crystal; symmetry; case; functional; remark; E_surf [J/m²]
Nb2V5BeSiB4; P4/mcc; (100) surface; r²SCAN; -; 3.1
(210)-oriented cubic double perovskite Ba₂BiSbO₆ surface; -; -; r²SCAN; -; 0.9
(101)-oriented Al5 Be2 Ga1 N10 Si2 surface; P2₁; -; r²SCAN; -; 1.9
Mn3FeTiN4; Cmm2; (111) surface; r²SCAN; perhaps lowered by a distortion; 1.2